DFT results

Q: What does DFT (r2SCAN) give for an O atom (bonded to 1 In and 2 Ga; 3.30 Å from the defect) at interstitial H (charge +1; as a hydroxyl; nearest metals Zn at 2.4 Å, Zn at 2.4 Å, Zn at 2.4 Å, Ga at 2.4 Å and In at 2.7 Å) in low-density non-crystalline InGaZnO4 (mass density 5.53 g/cm³) (remark: not checked against measurements; a learned potential made the glass; without the cell's charged background, about 0.2 eV higher per unit of positive charge; with the core hole its sign may differ)?
A: The ΔE_B(O 1s, initial state) with respect to the pristine-film O average is 0.10 eV and the change in the atom's initial-state O 1s binding energy on introducing the defect is 0.03 eV.

Task: estimate the DFT (r2SCAN) result for an isolated 1.17 nm thick (001) slab of TaAs [I4_1md, tetragonal] (8 atomic layers thick, inequivalent surfaces, Ta termination on top, 300 K, current along the low-conductivity in-plane <100> axis, atomic-sphere projection) (remark: a lower magnetic state may have been missed; magnetic here, unlike the bulk, perhaps spuriously).
Answer: layer-resolved ballistic conductance fraction (layer 7 from the top, Ta plane) 11.7 % and layer-resolved ballistic conductance fraction (layer 8 from the top, As plane) 12.3 %

Q: What does hybrid DFT (HSE06) give for the H_i–Si_N complex in β-Si3N4 (charge -1, spin 1/2, on the N site with 3 Si at a mean 1.74 Å, about C1 symmetry, nucleus: Si with 4 N at 1.71 to 1.74 Å, 4.75 Å from the atom with the most spin) (remark: this charge is never the stable one; the isotropic part lacks core polarization)?
A: The isotropic hyperfine constant a(²⁹Si) is -21.7 MHz and the ²⁹Si anisotropic HFCC A_aniso (A∥ = A_iso + 2A_aniso) is -1.23 MHz.

Q: What does DFT (r2SCAN) give for a Ga atom (neighbours O at 1.82, 1.83, 1.87 and 1.87 Å; nearest metal Zn at 2.95 Å; 4.27 Å from the defect) at an O vacancy (charge +1; the missing O was bonded to 1 Ga and 3 Zn; nearest metals Ga at 1.7 Å, Zn at 1.8 Å, Zn at 2.6 Å, Zn at 2.6 Å and Zn at 3.5 Å) in amorphous Ga-Zn oxide (Ga:Zn = 1:2) (remark: a learned potential made the glass; this form is never the stable one in HSE06)?
A: The local s spin magnetization inside the PAW sphere is 0.003 electrons, the p component of the local spin magnetization in the PAW sphere is 0.003 electrons and the d spin density integrated over the atom's PAW sphere is 0.001 electrons.